compound	symmetry	system	functional	remark	result
adlayer of acac on Al/Cu-terminated θ-CuAl2(101)	-	1.41 nm² cell, acac: acetylacetonate	rev-vdW-DF2	the surface itself rearranges	Φ(θ = 4.3 nm⁻²) 2.95 eV; Bader net charge per adsorbed species (mean) at 4.3/nm² -1.00 e
initially bare cubic TaN(100), after adsorbing 20.8 H per nm²	-	0.77 nm² cell	RPBE//r²SCAN+rVV10	a rebuilt layer, which a real surface needn't reach; r2SCAN+rVV10's magnetism here may be an artefact; the slab may be too thin; the starting surface has a lower form	Φ 4.18 eV; ΔWF vs. unmodified surface 1.24 eV
Al$_3$Pd$_2$	P$\bar{3}$m1, No. 164	isolated [2$\bar{1}$$\bar{1}$0] wire in vacuum, 0.98 nm in diameter,, 20-atom Al$_{12}$Pd$_8$ repeat unit	r²SCAN	this method missed its lab check on elements' work functions	work function Φ 4.26 eV
hafnium disilicide	Cmcm, No. 63	free-standing (001) slab, 0.73 nm thick,, 4-layer slab	r²SCAN	this method missed its lab check on elements' work functions	work function Φ 4.41 eV
HfAl$_3$	I4/mmm, No. 139	isolated [110] wire in vacuum, 0.48 nm in diameter,, D0_22, 6-atom repeat unit (Al$_4$Hf$_2$)	PBEsol on rescaled r²SCAN geometries	this method missed its lab check on elements' work functions; partly reconstructed from the ideal cut	work function Φ 4.08 eV
N(CH$_3$)$_2$ adlayer on Al-terminated tetragonal D0₂₃ ZrAl$_3$(110)	-	supercell area of 1.47 nm²	rev-vdW-DF2	-	Φ(θ = 4.8 nm⁻²) 3.44 eV; Bader net charge per adsorbed species (mean) at 4.8/nm² -0.87 e; Φ(θ = 5.4 nm⁻²) 3.32 eV; Φ(θ = 6.1 nm⁻²) 3.19 eV; Bader net charge per adsorbed species (mean) at 6.1/nm² -0.90 e
niobium phosphide	I4$_1$md, No. 109	free-standing (112) slab, 0.66 nm thick,, asymmetric slab of 6 atomic layers, ordered F adlayer (3.4 atoms/nm²) on the Nb-terminated top surface	r²SCAN	this method missed its lab check on elements' work functions; magnetic here, unlike the bulk, perhaps spuriously	average work function of the top and bottom surfaces 4.49 eV
cobalt	P6$_3$/mmc, No. 194	free-standing (10$\bar{1}$0) slab, 2.98 nm thick,, slab of 28 atomic layers cleaved to leave Co 0.71 Å above the underlying plane on each face	RPBE on rescaled PBEsol geometries	this method missed its lab check on elements' work functions	work function Φ 4.51 eV
AlOs	Pm$\bar{3}$m, No. 221	isolated [100] wire in vacuum, 1.17 nm in diameter,, 24-atom Al$_{12}$Os$_{12}$ repeat unit	PBEsol on rescaled r²SCAN geometries	this method missed its lab check on elements' work functions	work function Φ 4.85 eV
iridium	Fm$\bar{3}$m, No. 225	free-standing (111) slab, 5.12 nm thick,, 23-layer slab	r²SCAN	this method missed its lab check on elements' work functions	work function Φ 5.52 eV
tantalum phosphide	I4$_1$md, No. 109	free-standing (001) slab, 1.14 nm thick,, asymmetric slab of 8 atomic layers, ordered F adlayer (9 atoms/nm²) on the Ta-terminated top surface	RPBE on rescaled r²SCAN geometries	this method missed its lab check on elements' work functions	average work function of the top and bottom surfaces 5.34 eV
Al$_3$Cu$_2$	P$\bar{3}$m1, No. 164	isolated [2$\bar{1}$$\bar{1}$0] wire in vacuum, 0.56 nm in diameter,, 7-atom Al$_4$Cu$_3$ repeat unit	PBEsol on rescaled r²SCAN geometries	this method missed its lab check on elements' work functions	work function Φ 4.27 eV